{"compound": "Bi₄O₇", "space_group": "P1̄", "system": "(100) in-plane biaxial strain of -1.5%", "method": "DFT-PBEsol", "lowest optical phonon at the zone centre (negative if imaginary) [cm⁻¹]": 48.82}
{"compound": "Ga5AlP2As4", "space_group": "R3", "system": "+3.6% uniaxial strain along [1-100]", "method": "DFT-HSE06", "mean transverse strain [%]": -0.789}
{"compound": "Y₂B", "space_group": "R3̄m", "method": "DFT-HSE06", "volume [Å³ per atom]": 27}
{"compound": "Cu2Ir", "space_group": "Cmcm", "method": "MACE-MPA-0 (machine-learned potential)", "lowest optical phonon at the zone centre (negative if imaginary) [cm⁻¹]": 83.58}